InGaZnO4 (amorphous, low density, 5.24 g/cm³), Zn atom (neighbours O at 1.92, 1.95 and 2.34 Å; H at 1.64 Å; nearest metal Zn at 2.64 Å; 1.64 Å from the defect) at interstitial H (charge -1; as H on metal; nearest metals Zn at 1.6 Å, Zn at 1.8 Å, Zn at 3.3 Å, Ga at 3.4 Å and Ga at 3.7 Å) by HSE06 on r2SCAN geometries (remark: such values missed their lab check; a learned potential made the glass; usually not the lowest form at this charge) → quadrupole coupling C_Q of ⁶⁷Zn 38.9 MHz, field-gradient asymmetry η 0.31